Simulation summary

[PET-MAD-S 1.6 (machine-learned potential)] orthorhombic titanium tantalum silicide (TiTaSi2) (space group Pmmm): shear modulus (Hill average) = 71.92 GPa, Young's modulus (Hill average) = 185.6 GPa, Poisson's ratio (Hill average) = 0.290, longitudinal speed of sound in a polycrystal = 5.560 km/s, transverse speed of sound in a polycrystal = 3.023 km/s, elastic Debye temperature = 406.8 K